Simulation summary

| Compound | Space group | Case | Method | n-type Schottky barrier height on SrTiO3(001) (r2SCAN+rVV10 with HSE06 band edges) [eV] | Schottky barrier EF − EV at the junction with SrTiO3(001) (r2SCAN+rVV10, HSE06-corrected band edges) [eV] |
|---|---|---|---|---|---|
| L12 Pt3In | Pm-3m, cubic | partner: SrTiO3(001) | r2SCAN+rVV10 with HSE06's edges | 0.86 | 2.49 |